DFT results

RhNiMgIn (Pmmm) by r²SCAN -> density of states within about 0.4 eV of the Fermi level 0.351 states/eV per atom, highest zone-centre vibration of the computed cell 325.6 cm⁻¹